Computed values

[hybrid DFT (HSE06)] V_O–2F complex near the interface of a-Al₂O₃ on a-SiO₂, 0.6 Å deep in a-Al₂O₃, measured from interface 1 (remark: one site in one model; a lower structure may be missing; not checked against measurements): dissociation energy into 2 separate interstitial F atoms 4.7 Å into amorphous SiO₂ (positive if bound), Fermi level at the valence band maximum of amorphous Al₂O₃ = 6.01 eV